Calculated properties

AlBP$_{2}$ (P$\bar{4}$m2)
functional: DFT-LDA
remark: doubtful: the cell and its end members may not have kept one structure
energy of mixing ΔE$_{mix}$ (reference states: AlP and BP, both in space group F$\bar{4}$3m): 263.3 meV/atom